Computed values

Q: What does r2SCAN give for wurtz-stannite Cu2S4SiZn?
A: The largest electro-optic tensor element rij is 1.47 pm/V, the max. electro-optic FOM (n³r) is 26.9 pm/V and the maximum electro-optic figure of merit n³r/ε (ε along the field) is 2.97 pm/V.

Q: What does r²SCAN+U give for ZnMnO2 (zinc manganese oxide) [I-42d, no. 122] (at 300 K)?
A: The frequency ω at which the normalized cumulative κL reaches 50% is 70 1/cm and the frequency ω at which the normalized cumulative κL reaches 90% is 140 1/cm.

Task: estimate the r2SCAN result for Gd4Al4O11 (gadolinium aluminum oxide) [Pm, no. 6].
Answer: computed Eg (direct) 1.29 eV

Task: estimate the HSE06 + SOC result for holes in MgS2O6F2 [P-3] (remark: The holes are so heavy that they may hop rather than move in bands, which the calculation assumes).
Answer: Seebeck coefficient (1e+18 cm⁻³ doping, 300 K) 887 μV K⁻¹, Seebeck coefficient (1e+19 cm⁻³ doping, 300 K) 688 μV K⁻¹, Seebeck coefficient (1e+20 cm⁻³ doping, 300 K) 490 μV K⁻¹ and Seebeck coefficient (1e+21 cm⁻³ doping, 300 K) 291 μV K⁻¹

Task: estimate the r2SCAN result for ordered In0.875Al0.125P [F-43m, no. 216].
Answer: hole polaron coupling constant α 0.34 and Fröhlich coupling constant αe 0.15

Task: estimate the r²SCAN+rVV10 result for GeO6Pd2 [C2/m, no. 12] (at 300 K).
Answer: phononic part of the thermal conductivity for heat flow along the crystallographic a axis 55 W/m·K, κ_lat (b axis) 100 W/m·K and lattice thermal conductivity along [001] 43 W/m·K

Task: estimate the r2SCAN result for hexagonal H3O3Tb.
Answer: average frequency weighted by the Tb partial VDOS 136 1/cm, average frequency weighted by the O partial VDOS 397 1/cm and average frequency weighted by the H partial VDOS 1609 1/cm

Q: What does r²SCAN+rVV10 and r²SCAN give for HgCd2Te3 (mercury cadmium telluride) [Cmc21, no. 36]?
A: The average ion-clamped dielectric constant is 8.72.

Q: What does r2SCAN give for Sr2AgBiO6 (strontium silver bismuth oxide) [P21/c, no. 14] (at 600 K)?
A: The phononic part of the thermal conductivity for heat flow along the crystallographic a axis is 2.7 W/m·K, the κ_lat (b axis) is 2.5 W/m·K and the lattice thermal conductivity along [001] is 2.0 W/m·K.

Q: What does r2SCAN give for tetragonal FOY [P4/nmm, no. 129]?
A: The hole polaron coupling constant α is 5.5 and the Fröhlich coupling constant αe is 2.6.

Q: What does r2SCAN give for ordered Mg0.5Zn0.5SiAs2 [I-4, no. 82]?
A: The powder SHG coefficient is 66.7 pm/V, the maximum second-order NLO coefficient d for co-polarized fundamental and SH waves is 91.2 pm/V and the Miller's delta is 0.095 pm/V.

Task: estimate the r²SCAN+rVV10 result for Ag3AsSe4 [I-42m, no. 121].
Answer: average volume per atom 25.6 Å³/atom

Task: estimate the r2SCAN result for CrNdOS2 [C2/m, no. 12] (at 300 K).
Answer: third-order anharmonic force in classically sampled thermal configurations as a percent of the harmonic force 15, 100 × τ_4ph⁻¹/τ_total⁻¹ for heat-carrying modes 4 and percentage of lattice thermal conductivity from wave-like tunnelling 2

Task: estimate the r²SCAN+rVV10 result for Pb2CdBr6 (lead cadmium bromide) [P-3, no. 147].
Answer: one-dimensional rms displacement of Pb atoms at 0 K 0.044 Å, one-dimensional rms displacement of Cd atoms at 0 K 0.050 Å and one-dimensional rms displacement of Br atoms at 0 K 0.052 Å

Q: What does HSE06 + SOC give for holes in BaInAsO [Pmc21]?
A: The Seebeck coefficient (1e+18 cm⁻³ doping, 300 K) is 497 μV K⁻¹, the Seebeck coefficient (1e+19 cm⁻³ doping, 300 K) is 302 μV K⁻¹, the Seebeck coefficient (1e+20 cm⁻³ doping, 300 K) is 133 μV K⁻¹ and the Seebeck coefficient (1e+21 cm⁻³ doping, 300 K) is 29 μV K⁻¹.

Q: What does r²SCAN + SOC give for BaCuSb (barium copper antimonide) [P63/mmc, no. 194] (remark: The undoped crystal's own electrons and holes change the coefficient by 10 μV/K or more up to 10²⁰ per cm³ at 300 K, up to 10²⁰ at 600 K and up to 10²⁰ at 900 K, and the second set's often at heavier doping and lower temperature too. Those values, of which some even have their sign reversed, hang on the overlap, and on giving electrons and holes the same relaxation time. r2SCAN can close a real gap. HSE06 gives these bands no gap)?
A: The thermoelectric power of the undoped crystal at 300 K is -16 μV K⁻¹, the thermoelectric power of the undoped crystal at 600 K is -6 μV K⁻¹ and the thermoelectric power of the undoped crystal at 900 K is 3 μV K⁻¹.

Task: estimate the r2SCAN result for SrZn2N2 (strontium zinc nitride) [P-3m1, no. 164] (at 600 K).
Answer: phononic part of the thermal conductivity for heat flow along the crystallographic a axis 3.9 W/m·K, κ_lat (b axis) 3.9 W/m·K and lattice thermal conductivity along [001] 4.2 W/m·K

Task: estimate the HSE06 + SOC result for holes in MgCdTe2 [R3m].
Answer: Seebeck coefficient (1e+18 cm⁻³ doping, 900 K) 640 μV K⁻¹, Seebeck coefficient (1e+19 cm⁻³ doping, 900 K) 442 μV K⁻¹, Seebeck coefficient (1e+20 cm⁻³ doping, 900 K) 253 μV K⁻¹ and Seebeck coefficient (1e+21 cm⁻³ doping, 900 K) 96 μV K⁻¹

Q: What does r2SCAN give for BaCa2Y6O12 (barium calcium yttrium oxide) [P-6, no. 174]?
A: The largest electro-optic tensor element rij is 0.14 pm/V, the max. electro-optic FOM (n³r) is 1.05 pm/V and the maximum electro-optic figure of merit n³r/ε (ε along the field) is 0.05 pm/V.

Q: What does r²SCAN+rVV10 give for SrCaTe4 [P4/nbm]?
A: The one-dimensional rms displacement of Sr atoms at 0 K is 0.046 Å, the one-dimensional rms displacement of Ca atoms at 0 K is 0.056 Å and the one-dimensional rms displacement of Te atoms at 0 K is 0.042 Å.

Task: estimate the r2SCAN result for B2La3N3Ni2 [I4/mmm, no. 139].
Answer: one-dimensional rms displacement of La atoms at 298 K 0.068 Å, one-dimensional rms displacement of Ni atoms at 298 K 0.071 Å, one-dimensional rms displacement of B atoms at 298 K 0.077 Å and one-dimensional rms displacement of N atoms at 298 K 0.085 Å

Q: What does r2SCAN give for YCuS2 (yttrium copper sulfide) [P2/m, no. 10] (at 300 K)?
A: The third-order anharmonic force in classically sampled thermal configurations as a percent of the harmonic force is 20, the 100 × τ_4ph⁻¹/τ_total⁻¹ for heat-carrying modes is 18 and the percentage of lattice thermal conductivity from wave-like tunnelling is 7.

Task: estimate the HSE06 + SOC result for p-type conduction in F3OSb [P-1, no. 2] (remark: The holes are so heavy that they may hop rather than move in bands, which the calculation assumes).
Answer: Seebeck coefficient (1e+18 cm⁻³ doping, 900 K) 832 μV K⁻¹, Seebeck coefficient (1e+19 cm⁻³ doping, 900 K) 633 μV K⁻¹, Seebeck coefficient (1e+20 cm⁻³ doping, 900 K) 435 μV K⁻¹ and Seebeck coefficient (1e+21 cm⁻³ doping, 900 K) 236 μV K⁻¹

Task: estimate the r²SCAN and r²SCAN+rVV10 result for SSeSi [Ima2, no. 46] (remark: signs depend on the cell's orientation).
Answer: Pockels coefficient r33 0.52 pm/V, Pockels coefficient r23 0.49 pm/V, Pockels coefficient r42 0.27 pm/V, Pockels coefficient r13 0.10 pm/V and Pockels coefficient r51 0.07 pm/V

Task: estimate the r2SCAN result for Cd2OSe [Pnma, no. 62] (at 300 K).
Answer: ω at 50% κph accumulation (100 nm grains) 49 1/cm and ω at 90% κph accumulation (100 nm grains) 173 1/cm

Task: estimate the r²SCAN + SOC result for PdO2 [Pnnm] (remark: The undoped crystal's own electrons and holes change the coefficient by 10 μV/K or more up to 10²⁰ per cm³ at 600 K and up to 10²¹ at 900 K, and the second set's often at heavier doping and lower temperature too. Those values, of which some even have their sign reversed, hang on the gap, and on giving electrons and holes the same relaxation time. r2SCAN usually makes a gap too narrow. HSE06 gives these bands a gap of 1.41 eV).
Answer: undoped electrical conductivity over relaxation time at 300 K 0.0012 ×10¹⁸ per Ω m s, undoped electrical conductivity over relaxation time at 600 K 0.28 ×10¹⁸ per Ω m s and undoped electrical conductivity over relaxation time at 900 K 2.4 ×10¹⁸ per Ω m s

Q: What does r2SCAN give for the Si 2p core level of NdMn2Si2 (neodymium manganese silicide) [I4/mmm, no. 139] (reference: silicon, in space group 227)?
A: The core-level binding energy referenced to the Fermi level is 98.46 eV, the core-level shift (CLS) is -0.33 eV, the ΔBE (initial-state contribution) is 0.03 eV and the relaxation contribution to the binding energy shift is -0.36 eV.

Task: estimate the r2SCAN result for Ca2Ge3O8 [C2/m, no. 12].
Answer: phonon cutoff frequency 748 1/cm, ωLO,max at Γ 748 1/cm, DOS-weighted average phonon frequency ωav 398 1/cm, first-moment Debye temperature 763 K, largest frequency gap in the phonon band structure 0 1/cm and zero-point vibrational energy 73.9 meV atom⁻¹

Task: estimate the r2SCAN result for TlSmW2O8 (thallium samarium tungsten oxide) [C2/c, no. 15].
Answer: average frequency weighted by the Tl partial VDOS 50 1/cm, average frequency weighted by the Sm partial VDOS 137 1/cm, average frequency weighted by the W partial VDOS 201 1/cm and average frequency weighted by the O partial VDOS 456 1/cm

Task: estimate the r²SCAN+rVV10 result for ordered Ga0.25Al0.75Sb [P-43m, no. 215].
Answer: vibrational contribution to the free energy at 50 K 34 meV atom⁻¹, vibrational contribution to the free energy at 100 K 29 meV atom⁻¹, vibrational contribution to the free energy at 200 K 10 meV atom⁻¹, vibrational contribution to the free energy at 298 K -20 meV atom⁻¹, vibrational contribution to the free energy at 600 K -154 meV atom⁻¹ and vibrational contribution to the free energy at 1000 K -391 meV atom⁻¹

Task: estimate the r²SCAN + SOC result for electrons in AgGeBO4 [I-4].
Answer: Seebeck coefficient (1e+18 cm⁻³ doping, 300 K) -378 μV K⁻¹, Seebeck coefficient (1e+19 cm⁻³ doping, 300 K) -190 μV K⁻¹ and Seebeck coefficient (1e+20 cm⁻³ doping, 300 K) -57 μV K⁻¹

Task: estimate the r2SCAN result for AgCrZrS4 (silver chromium zirconium sulfide) [Imma, no. 74] (at 600 K).
Answer: median mean free path of heat carriers 9.8 nm, median group velocity of heat-carrying phonons 2.3 km s⁻¹ and median lifetime of the phonons responsible for heat conduction 4.6 ps